DFT results

Fm-3m HfC(100)/P-6m2 WC(10-10) by r2SCAN+rVV10 -> separation work 2.61 J/m^2, minimum distance across the interface d_min 1.62 Å, contact potential difference V_CPD -1.30 eV